Fd-3m germanium host with vanadium impurities at 3.12% occupancy of the Ge site (1.4×10²¹ cm⁻³), periodic arrangement of neutral dopant atoms, undoped bulk r2SCAN cell dimensions, without spin-orbit coupling, E<sub>CBM</sub> evaluated at L / HSE06 on r2SCAN geometries (remark: not checked against measurements) / VBM energy of the doped crystal relative to the pristine VBM, after alignment at the host cores: -0.163 eV / unfolded spectral weight of the valence band maximum: 74 % / V share of the VB edge: 14 % / CBM shift upon doping, with host-core alignment: 0.128 eV / spectral weight retained by the conduction band edge: 76 % / percentage contribution of vanadium to the conduction band minimum (CBM): 3.0 %
surface-hydroxylated m-ZrO<sub>2</sub>(-111) (4.5 OH_br/nm²), C atom (bonded to N and 2 C; C-N 1.37 Å, C-C 1.40 to 1.41 Å) of intact adsorbed benzotriazole, adsorbate coverage of 0.75 per nm² / r2SCAN ΔSCF on r2SCAN+rVV10 geometries (remark: its lab check passed, but had no case like this; at best metastable, as a reacted form is lower; a bond of the surface opens) / binding energy E<sub>b</sub> of the carbon 1s level with respect to the vacuum level of the surface without adsorbates (calibrated to one measured line): 290.55 eV
diffusion of the O self-interstitial along the (01-12) twin boundary in corundum Al2O3, charge state of the defect: 0 / PBEsol (remark: the same calculation in r2SCAN missed its lab check) / point-defect segregation energy from bulk Al<sub>2</sub>O<sub>3</sub> (negative if exothermic): -0.76 eV
initially bare VN(100), after replacing 6.0 N per nm² by 3 Cl each, 0.67 nm² cell / r2SCAN+rVV10 (remark: a rebuilt layer, which a real surface needn't reach; its electronic state is in doubt) / Φ: 5.77 eV / Φ(modified) − Φ(unmodified): 2.13 eV
tetragonal (P42/nmc) HfO2 with Sc on 6.25% of the cation sites and compensating vacancies on 1.56% of the O sites, clamped to the polar phase's (001) plane at 0% biaxial strain, in its own lowest orientation, one quasi-random Hf30Sc2O63 cell / LDA (remark: the same calculation in r2SCAN+rVV10 missed its lab check; the tetragonal cell is distorted, and is tetragonal only on average) / relative energy with respect to the ferroelectric Pca2_1 film: 48.7 meV per formula unit
amorphous In-Ga oxide (In:Ga = 1:2), O atom (neighbours Ga at 1.85 Å (which has 4 O), In at 2.17 Å (6 O), Ga at 2.21 Å (5 O), In at 2.28 Å (6 O); 3.78 Å from the defect) at an O vacancy holding one H (charge +1; as H on metal; the missing O was bonded to 3 Ga; nearest metals Ga at 1.9 Å, Ga at 2.3 Å, Ga at 2.7 Å, Ga at 2.9 Å and Ga at 2.9 Å) / HSE06 on r2SCAN geometries (remark: such values missed their lab check; a learned potential made the glass; the sign means little, as η is near 1) / C_Q(¹⁷O): -2.27 MHz / electric field gradient asymmetry parameter: 0.78
an O vacancy with added Cl near the interface of Al2O3 on cation-terminated In0.5Ga0.5As(001), 0.1 Å into the In0.5Ga0.5As from interface 1, the upper cation-terminated (001) face of In0.5Ga0.5As against Al2O3 / r2SCAN (remark: one site in one model; shallow levels aren't counted; includes a wider rearrangement of the stack) / defect charge q stable over the whole In<sub>0.5</sub>Ga<sub>0.5</sub>As bandgap: 1 e
amorphous In-Zn mixed oxide with a molar In-to-Zn ratio of 2:1, O atom (bonded to 3 In and 1 Zn; 3.92 Å from the defect) at interstitial H (charge -1; as a hydroxyl; nearest metals In at 2.4 Å, In at 2.7 Å, In at 2.7 Å, In at 3.3 Å and In at 3.4 Å) / r2SCAN (remark: not checked against measurements; a learned potential made the glass; it may ionize in a larger cell; metals trap two of the electrons, and in HSE06 such forms are almost never as stable as charge +1; without the cell's charged background, about 0.2 eV higher per unit of positive charge; with the core hole its sign may differ) / initial-state contribution to the O 1s binding energy shift from the average over O atoms in the defect-free film: 0.23 eV / O 1s binding energy shift without final-state effects, relative to the same atom in the absence of the defect: 0.20 eV
amorphous In-Ga-Zn oxide (In:Ga:Zn = 1:1:4), H atom (of a hydroxyl; nearest O at 0.986 and 1.82 Å; its O has Ga at 1.87 Å (which has 4 O), Zn at 2.10 Å (4 O), Zn at 2.25 Å (4 O)) at interstitial H (charge -1; as a hydroxyl; nearest metals Ga at 2.4 Å, Ga at 2.6 Å, Ga at 2.6 Å, Zn at 2.7 Å and Zn at 2.8 Å) / r2SCAN (remark: such values missed their lab check, which had only other elements; a learned potential made the glass; it may ionize in a larger cell; metals trap two of the electrons, and in HSE06 such forms are almost never as stable as charge +1; includes a lasting rearrangement of the glass) / C_Q (e²qQ/h) of ²H: 0.226 MHz / electric field gradient asymmetry parameter: 0.08
Si on Ga's site with added H near the interface of amorphous Al2O3 on β-Ga2O3(-201), 2.3 Å into the β-Ga2O3 from interface 1 / HSE06 (remark: one site in one model; its depth differs with its charge) / net spin moment, q = +2: 0.00 μ_B
beta-Ga<sub>2</sub>O<sub>3</sub> (#12), substitutional Se impurity at the O site, charge +3, spin 1/2, on the O site with 3 Ga at a mean 1.91 Å, about C1 symmetry, nucleus: Ga with 5 O at 1.89 to 2.03 Å and 1 Se at 2.63 Å, 2.63 Å from the atom with the most spin / PBEsol on HSE06 geometries (remark: this charge is never the stable one) / C<sub>Q</sub>(⁶⁹Ga): -9.92 MHz / Voronoi atomic spin population ρ: 0.024 electrons
M-phase (P21/c) Hf<sub>0.5</sub>Zr<sub>0.5</sub>O<sub>2</sub> (-111) film with 6 layers of metal ions and vacuum on both sides, Hf and Zr in alternate planes, with 2 H2O taken up on each face, doped with 1 La for Hf and 1 interstitial H per 44 Å² cell, dopants in the outermost cation layer at the face with the higher vacuum level before doping / LDA on r2SCAN+rVV10 geometries (remark: not checked against measurements) / solution energy relative to hexagonal La<sub>2</sub>O<sub>3</sub>, H<sub>2</sub>O and monoclinic HfO<sub>2</sub>: -0.869 eV per La
gaseous SiH3(OSiMe3), name: (trimethylsiloxy)silane / binary-encounter-Bethe (BEB) theory on G0W0 levels//ωB97X-D3(BJ) (remark: not checked against measurements) / electron energy at the ionization cross section maximum: 72 eV
ordered Hf<sub>0.5</sub>Zr<sub>0.5</sub>O<sub>2</sub> (#7), defect pair of an O-site vacancy and interstitial H, O site, 2 Hf + 2 Zr neighbours at a mean 2.19 Å, net moment 0 μB at charge -1 and 1 μB at charge -2, metastable form at charge -2 / HSE06 (remark: such values missed their lab check) / reorganization energy in charge state -1, from the optimized geometry of charge state -2: 0.85 eV / dimensionless Huang–Rhys coupling constant S for the defect relaxing in charge state -1 from its charge -2 geometry: 24 / accepting-mode phonon energy ħΩ for charge state -1, along the -1/-2 configuration coordinate: 27 meV / accepting-mode phonon energy ħΩ for charge state -2, along the -1/-2 configuration coordinate: 25 meV
an O vacancy near the interface of orthorhombic Hf0.5Zr0.5O2(100) on amorphous Al2O3, 5.1 Å into the amorphous Al2O3 from interface 1, at a site bonded to 3 Al / HSE06 (remark: one site in one model; a nearby site is lower; a lower state of another sort isn't counted; a lower structure may be missing; this method missed its lab check; includes rebonding) / configuration coordinate displacement ΔQ for the +2/0 transition: 9.9 amu^½ Å
amorphous In-Ga mixed oxide with a molar In-to-Ga ratio of 2:1, O atom (bonded to 3 In and 1 Ga at 2.00 to 2.29 Å), sample 6, generated by quenching, no defect introduced / r2SCAN (remark: such values missed their lab check; a learned potential made the glass) / C_Q(¹⁷O): 0.97 MHz / electric field gradient asymmetry parameter: 0.44